Simulation summary

DFT-r2SCAN predicts that Ba2IrCuS6 (space group I4/m) (remark: doubtful: it includes the strain energy of another functional's geometry) has a formation energy of -1.1 eV per atom.